* LiSn2P2 in R-3m: rev-vdW-DF2 E_f -0.3 eV/atom
* LiFeSe2 in Pc: r²SCAN+rVV10 E_f -0.7 eV/atom
* Pb5Ta2O8I4 in P1: r²SCAN+rVV10 E_f -1.8 eV/atom
* CaRhPdB2 in F222: r²SCAN E_f -0.5 eV/atom
* AgBiOBr2 in P2_1/m: r²SCAN+rVV10 E_f -0.9 eV/atom
* MgFe2F6 in P1: r²SCAN+U E_f -3.0 eV/atom
* Sc2CoSb4 in P-4m2: GGA-PBE E_f -0.5 eV/atom
* PbTiO3 in R-3: r²SCAN+rVV10 E_f -2.6 eV/atom [experiment: PbTiO3 (P4mm): formation enthalpy -1195 kJ/mol (298 K)]
* NaSc2Ti2O4 in P-3m1: r²SCAN E_f -2.6 eV/atom
* U2SbTe in P4/mmm: GGA-PBE E_f -0.3 eV/atom
* MoAl5BC3 in P3m1: r²SCAN E_f -0.1 eV/atom
* MnO(OH) in P2_1: r²SCAN+rVV10 E_f -1.7 eV/atom [experiment: MnO(OH) (monoclinic, P21/c): formation enthalpy -577 kJ/mol, or -1.5 eV/atom (298 K)]
* CoICl in Pna21: r²SCAN E_f -0.6 eV/atom
* EuNi2B2C in I4/mmm: GGA-PBE E_f -0.4 eV/atom
* K2OsBr6 in I4/mmm: r²SCAN+rVV10 E_f -1.0 eV/atom
* NaCrVO4 in Cmc2_1: r²SCAN+U E_f -2.4 eV/atom